Calculated properties

MACE-MPA-0 (machine-learned potential) gives orthorhombic NiGe (ε_biax = -0.8% in the (010) plane) (remark: without LO-TO splitting) a highest Γ-point phonon frequency of 254 cm^-1.

BEEF-vdW predicts that SrCaAuP (space group F-43m) has an elastic constant C44 of 12.55 GPa, a Poisson's ratio (Hill) of 0.288, a speed of sound (longitudinal, polycrystalline) of 3.594 km/s, a polycrystalline shear wave velocity of 1.959 km/s and a Debye temperature from elastic wave velocities of 220.9 K.